* CsKMg2As2 (#99): r2SCAN formation energy -0.83 eV per atom